Simulation summary

LC-ωPBE-D3(BJ)/SMD//B3LYP-D4 with no outer waters run on aqueous conversion of [Cu(CHO2)(H2O)5]⁺ (octahedral, doublet, ligand bound by 1 carboxyl O) to [Cu(CHO2)(H2O)3]⁺ (square planar, doublet, ligand bound by 1 carboxyl O), balanced by liquid water; ligand, in any protonation state: formate (remark: not checked against measurements) finished: Gibbs energy change under standard-state conditions at 25 °C = 3.1 kJ/mol
r2SCAN-D4/SMD//B3LYP-D4 with no outer waters run on aqueous conversion of [Ca(C6H5O7)(H2O)5]⁻ (dodecahedral, singlet, ligand bound by 1 alcohol OH and 2 carboxyl O, protonated at coordinated alcohol O) to [Ca(C6H5O7)(H2O)3]⁻ (octahedral, singlet, ligand bound by 1 alcohol OH and 2 carboxyl O, protonated at coordinated alcohol O), balanced by liquid water; ligand, in any protonation state: citrate (remark: not checked against measurements) finished: Gibbs energy change under standard-state conditions at 25 °C = 7.9 kJ/mol